First-principles data

* monoclinic Sc₂HfN (C2/m): r2SCAN meta-GGA (remark: the magnetic order is undecided) magnetic polarization J 0.07 T, magnitude of the spin polarization at the Fermi level 16 %
* cubic Rb₂ThIrO₆ (Fm-3m): HSE06 hybrid DFT magnetic polarization J 0.00 T